Calculated properties

Sr3ScTa2O9 (P-3m1, trigonal), Ba_Sr (site 2 of 2), 1 in 6
functional: HSE06 hybrid DFT
electronic density of states near the Fermi level (within about 0.4 eV): 0.175 states/eV per atom

NbMoSe4, neutral V_Se (next to 2 Mo and 1 Nb) in a sheet, 36-atom cell
functional: HSE06 hybrid DFT
electronic density of states near the Fermi level (within about 0.4 eV): 0.340 states/eV per atom

ordered LaSe0.25S0.75 (Pm-3m, cubic)
functional: DFT-LDA
electronic density of states near the Fermi level (within about 0.4 eV): 0.556 states/eV per atom

Y2Rh3GaGe4 (P-4m2, tetragonal), Pb_Ga, 1 in 4
functional: HSE06 hybrid DFT
electronic density of states near the Fermi level (within about 0.4 eV): 0.346 states/eV per atom

MnPd5 (Amm2, orthorhombic)
functional: r2SCAN meta-GGA
electronic density of states near the Fermi level (within about 0.4 eV): 1.122 states/eV per atom
maximum local spin moment: 4.143 Bohr magnetons

MnPd2Au (P4/mmm), Mg substituting for Mn, 12.5% Mg
functional: r2SCAN meta-GGA
electronic density of states near the Fermi level (within about 0.4 eV): 0.418 states/eV per atom
spin polarization P close to the Fermi level: -7.11 %
net spin magnetic moment per cell: 31.66 Bohr magnetons
maximum local spin moment: 4.324 Bohr magnetons

SrPdGe3 (I4mm, tetragonal)
functional: r2SCAN+D3(BJ)+SOC
electronic density of states near the Fermi level (within about 0.4 eV): 0.320 states/eV per atom

Zr3Ti3Ta2N2 (Fmmm)
functional: r2SCAN meta-GGA
electronic density of states near the Fermi level (within about 0.4 eV): 0.721 states/eV per atom

HfZrV2C3N (P2/m, monoclinic)
functional: HSE06 hybrid DFT
electronic density of states near the Fermi level (within about 0.4 eV): 0.242 states/eV per atom
energy relative to the composition-weighted average of Hf2V2C3N and Zr2V2C3N in their R-3m forms: 0.450 meV/atom

ScNi2Al3 (P63/mmc, hexagonal), Au_Ni, 1 in 16
functional: HSE06 hybrid DFT
electronic density of states near the Fermi level (within about 0.4 eV): 0.307 states/eV per atom

Nb2MoCo (Fm-3m, cubic), Zr_Nb, 1 in 16
functional: r2SCAN meta-GGA
electronic density of states near the Fermi level (within about 0.4 eV): 0.630 states/eV per atom
spin polarization P close to the Fermi level: 31.14 %
net spin magnetic moment per cell: 9.249 Bohr magnetons
maximum local spin moment: 1.494 Bohr magnetons

WSn3S5Se3 (Cm, monoclinic), neutral W_Se (site 2 of 3), 24-atom cell
functional: HSE06 hybrid DFT
electronic density of states near the Fermi level (within about 0.4 eV): 0.348 states/eV per atom

Sc4SbS2 (P21/m), B substituting for S, 1 in 8
functional: HSE06 hybrid DFT
electronic density of states near the Fermi level (within about 0.4 eV): 0.415 states/eV per atom

BaCrS3 (P63/mmc, hexagonal), vanadium replacing chromium, 1 in 6
functional: GGA-PBEsol
electronic density of states near the Fermi level (within about 0.4 eV): 0.538 states/eV per atom
spin polarization P close to the Fermi level: 50.61 %
net spin magnetic moment per cell: 9.382 Bohr magnetons
maximum local spin moment: 1.831 Bohr magnetons

RhAg7 (Fm-3m, cubic), neutral V_Rh, 32-atom cell
functional: r2SCAN meta-GGA
electronic density of states near the Fermi level (within about 0.4 eV): 0.386 states/eV per atom

CsCd4P2Bi (C2/m, monoclinic)
functional: optPBE-vdW
electronic density of states near the Fermi level (within about 0.4 eV): 0.135 states/eV per atom

Hf2Zr2TaNb3Sn4 (C2, monoclinic)
functional: GGA-PBEsol
electronic density of states near the Fermi level (within about 0.4 eV): 0.582 states/eV per atom
frequency of the highest optical mode at Γ in the computed cell: 253.2 1/cm

LiIrBi2O6 (R3, rhombohedral)
functional: rMS-RPBEl
electronic density of states near the Fermi level (within about 0.4 eV): 0.450 states/eV per atom

CuZn2GaSe4 (R3m, rhombohedral), neutral V_Se (next to 1 Ga and 3 Zn), 32-atom cell
functional: DFT-LDA
electronic density of states near the Fermi level (within about 0.4 eV): 0.203 states/eV per atom

MnCo2Al (Fm-3m)
functional: r2SCAN+rVV10
electronic density of states near the Fermi level (within about 0.4 eV): 0.722 states/eV per atom
spin polarization P close to the Fermi level: 27.40 %
maximum local spin moment: 2.894 Bohr magnetons

W3O8 (P2/c, monoclinic), Ta_W (site 1 of 2), 1 in 12
functional: GGA-PBEsol
electronic density of states near the Fermi level (within about 0.4 eV): 0.394 states/eV per atom

Hf6TiC5N2 (Cm), neutral Hf vacancy (site 6 of 6), 42-atom cell
functional: HSE03
electronic density of states near the Fermi level (within about 0.4 eV): 0.122 states/eV per atom

HfSbS4, P_S (next to 2 Hf and 1 Sb) in a sheet, 1 in 24
functional: r2SCAN meta-GGA
electronic density of states near the Fermi level (within about 0.4 eV): 0.235 states/eV per atom

B2 RuAl (Pm-3m), Hf substituting for Al, 1 in 16
functional: vdW-DF3-opt2
electronic density of states near the Fermi level (within about 0.4 eV): 0.767 states/eV per atom

Ca3Cu2Zn2Sb4 (P-3m1, trigonal), Cd_Zn, 1 in 6
functional: rev-vdW-DF2
remark: doubtful: the average over energy may be far from the value at the Fermi level itself, and can even change the other way
electronic density of states near the Fermi level (within about 0.4 eV): 0.145 states/eV per atom

MnAl (Pm-3m, cubic)
functional: r2SCAN meta-GGA
electronic density of states near the Fermi level (within about 0.4 eV): 0.594 states/eV per atom
spin polarization P close to the Fermi level: -15.71 %
maximum local spin moment: 2.908 Bohr magnetons
experiment: MnAl (τ, P4/mmm): ordered moment 1.94 μB (for Mn)

Y3Rh2NiIn3 (P31m), Lu substituting for Y, 1 in 9
functional: rev-vdW-DF2
electronic density of states near the Fermi level (within about 0.4 eV): 0.649 states/eV per atom

Ta3Ti2V2C7 (R-3m, rhombohedral), Ge_C (next to 3 Ta and 3 Ti), 4.76% Ge
functional: optB88-vdW
electronic density of states near the Fermi level (within about 0.4 eV): 0.375 states/eV per atom

Ti3Ga2N (P4132, cubic)
functional: HSE06 hybrid DFT
electronic density of states near the Fermi level (within about 0.4 eV): 0.475 states/eV per atom

Ir3CuZn4 (I4/mmm, tetragonal), Li_Zn, 25% Li
functional: SOGGA
electronic density of states near the Fermi level (within about 0.4 eV): 0.592 states/eV per atom

ScPd14Zn (P4/mmm, tetragonal), neutral V_Pd (site 2 of 5), 32-atom cell
functional: GGA-PBEsol
electronic density of states near the Fermi level (within about 0.4 eV): 1.080 states/eV per atom

Ba3FeTa2O9 (P-3m1, trigonal), neutral V_O (next to 2 Ta), 30-atom cell
functional: GGA-PBEsol
electronic density of states near the Fermi level (within about 0.4 eV): 0.253 states/eV per atom
spin polarization P close to the Fermi level: -75.13 %
net spin magnetic moment per cell: 7.027 Bohr magnetons
maximum local spin moment: 3.403 Bohr magnetons